Formula, Symmetry, Method, Remark, Result, experiment
NiAuF, Pmn21, r2SCAN, -, AFM ordering temperature (TN) 276 K; mean-field transition temperature TMF 429 K; TCW 54 K; magnon energy bandwidth 238 meV; maximum magnon velocity v_max 34 km s⁻¹, -
Cr2RhIr, I4/mmm, r2SCAN, -, AFM ordering temperature (TN) 771 K; mean-field transition temperature TMF 1250 K, -
ScCoNiZn, F-43m, r2SCAN, -, AFM ordering temperature (TN) 252 K; mean-field transition temperature TMF 351 K; maximum magnon velocity v_max 94 km s⁻¹, -
VAu, C2/m, r2SCAN, "The state that began with all its spins parallel has moments of quite other sizes, and lies 33 meV per spin above this order in r2SCAN, which is far less than in the model. So its spins don't follow the model, and none of these values can be relied on", AFM ordering temperature (TN) 478 K, -
Cr2NiRu, I4/mmm, r2SCAN, "With all its spins parallel, the crystal lies 158 meV per spin above this order in r2SCAN, which is far less than in the model. So its spins don't follow the model, and none of these values can be relied on", AFM ordering temperature (TN) 987 K, -
Tl2AgCuCl5, Cmc21, r2SCAN, -, AFM ordering temperature (TN) 15 K; maximum magnon velocity v_max 6.7 km s⁻¹, -
inverse spinel nickel thioindate, Imma, r2SCAN, -, AFM ordering temperature (TN) 43 K; mean-field transition temperature TMF 71 K; TCW -160 K; magnon energy bandwidth 33 meV; maximum magnon velocity v_max 24 km s⁻¹; slowest magnon speed 4.8 km s⁻¹, -
Zr3FeRu2, P4/mmm, r2SCAN, -, AFM ordering temperature (TN) 509 K; mean-field transition temperature TMF 687 K; TCW 610 K; magnon energy bandwidth 373 meV; maximum magnon velocity v_max 31 km s⁻¹; slowest magnon speed 21 km s⁻¹, -
RaMn2O4, P21/m, r2SCAN, -, AFM ordering temperature (TN) 133 K; mean-field transition temperature TMF 323 K; TCW -368 K; magnon energy bandwidth 46 meV; maximum magnon velocity v_max 18 km s⁻¹, -
manganese(II) aluminate, Imma, r2SCAN, -, AFM ordering temperature (TN) 97 K; mean-field transition temperature TMF 264 K; TCW -284 K; magnon energy bandwidth 29 meV; maximum magnon velocity v_max 13 km s⁻¹; slowest magnon speed 2.7 km s⁻¹, "MnAl2O4 (spinel, Fd-3m): Néel temperature = 40 K (6% Mn on B site), Curie-Weiss temperature = -150 K"
Y3Co2In3, C2/m, r2SCAN, -, AFM ordering temperature (TN) 193 K, -
AuCrS4, P2/m, r2SCAN, -, AFM ordering temperature (TN) 154 K; mean-field transition temperature TMF 197 K; magnon energy bandwidth 48 meV, -
BaFeAl3, Pm-3m, r2SCAN, "The state that began with all its spins parallel has moments of quite other sizes, and lies 43 meV per spin above this order in r2SCAN, which is far less than in the model. So its spins don't follow the model, and none of these values can be relied on", AFM ordering temperature (TN) 388 K; TCW -215 K; magnon energy bandwidth 249 meV; maximum magnon velocity v_max 66 km s⁻¹, -
Y2MnInC, P4/mmm, r2SCAN, -, AFM ordering temperature (TN) 611 K; mean-field transition temperature TMF 1120 K; magnon energy bandwidth 226 meV, -
Sc4TiZn5, P4/mmm, r2SCAN, -, AFM ordering temperature (TN) 73 K; TCW -84 K, -
LaCrRuO6, P-1, r2SCAN, -, AFM ordering temperature (TN) 53 K; mean-field transition temperature TMF 185 K; TCW -147 K; magnon energy bandwidth 47 meV; maximum magnon velocity v_max 13 km s⁻¹; slowest magnon speed 3.4 km s⁻¹, -
YCr4Al8, I4/mmm, r2SCAN, -, AFM ordering temperature (TN) 1740 K; maximum magnon velocity v_max 130 km s⁻¹, -
HfCoCuGa, F-43m, r2SCAN, -, AFM ordering temperature (TN) 165 K; mean-field transition temperature TMF 209 K; maximum magnon velocity v_max 83 km s⁻¹; slowest magnon speed 57 km s⁻¹, -
Nb3MoMn2, P4/mmm, r2SCAN, -, AFM ordering temperature (TN) 1160 K; mean-field transition temperature TMF 1410 K; TCW 1090 K; magnon energy bandwidth 494 meV; maximum magnon velocity v_max 47 km s⁻¹, -
Ca2CuIrO6, P-1, r2SCAN, -, AFM ordering temperature (TN) 88 K; mean-field transition temperature TMF 136 K; magnon energy bandwidth 96 meV; slowest magnon speed 7.8 km s⁻¹, -
LaYFe2Si2, P4mm, r2SCAN, -, AFM ordering temperature (TN) 433 K; mean-field transition temperature TMF 574 K; TCW 20 K; magnon energy bandwidth 608 meV; maximum magnon velocity v_max 130 km s⁻¹; slowest magnon speed 23 km s⁻¹, -
AgRuO3, R-3, r2SCAN, -, AFM ordering temperature (TN) 136 K; mean-field transition temperature TMF 375 K; TCW -652 K; magnon energy bandwidth 67 meV; maximum magnon velocity v_max 19 km s⁻¹, -
NiCoTe2, Ibam, r2SCAN, "With all its spins parallel, the crystal lies 9.7 meV per spin above this order in r2SCAN+rVV10, which is far less than in the model. So its spins don't follow the model, and none of these values can be relied on", AFM ordering temperature (TN) 456 K; mean-field transition temperature TMF 598 K; TCW 377 K; magnon energy bandwidth 248 meV; maximum magnon velocity v_max 38 km s⁻¹; slowest magnon speed 28 km s⁻¹, -
C12H9ClMnN8, P-1, r2SCAN, -, AFM ordering temperature (TN) 11 K; mean-field transition temperature TMF 171 K; TCW -101 K; magnon energy bandwidth 16 meV; maximum magnon velocity v_max 7.1 km s⁻¹, -
Na2FeO3, P-1, r2SCAN, -, AFM ordering temperature (TN) 159 K; mean-field transition temperature TMF 379 K; TCW -408 K; magnon energy bandwidth 50 meV; maximum magnon velocity v_max 18 km s⁻¹, -
vanadium monoarsenide, Cmcm, r2SCAN, -, AFM ordering temperature (TN) 228 K; TCW -47 K; maximum magnon velocity v_max 44 km s⁻¹; slowest magnon speed 30 km s⁻¹, -
Sc3MoC4, Immm, r2SCAN, -, AFM ordering temperature (TN) 63 K; TCW -22 K, -
YSc2Sb, Cmcm, r2SCAN, -, AFM ordering temperature (TN) 182 K; mean-field transition temperature TMF 341 K; magnon energy bandwidth 333 meV, -
VWPt4, P4/mmm, r2SCAN, "The state that began with all its spins parallel has lost its moments, and lies 68 meV per spin above this order in r2SCAN, which is far less than parallel spins do in the model. So its spins don't follow the model, and none of these values can be relied on", AFM ordering temperature (TN) 406 K; maximum magnon velocity v_max 110 km s⁻¹, -
Li4Fe3TeO12, P2, r2SCAN, -, AFM ordering temperature (TN) 43 K; mean-field transition temperature TMF 269 K; TCW -286 K, -
Ba3Cu2HgO6, P4/mmm, r2SCAN, -, AFM ordering temperature (TN) 172 K, -
La2CoPdN, P4/mmm, r2SCAN, -, AFM ordering temperature (TN) 181 K; slowest magnon speed 39 km s⁻¹, -